First-principles data

Compound	Symmetry	System	Functional	Result
trigonal Rb₂WSb₆O₁₈(IO₃)₂	P3̄m1	(0001) face	HSE06, as a correction to r²SCAN+rVV10	HSE06-calculated ionization energy (IE) 5.70 eV; hybrid-functional (HSE06) electron affinity at the most stable facet 1.67 eV
fergusonite LaNbO₄	C2/c	(010) face, against: InP	HSE06, as a correction to r²SCAN	HSE06-calculated ionization energy (IE) 7.88 eV; EA (HSE06) 2.54 eV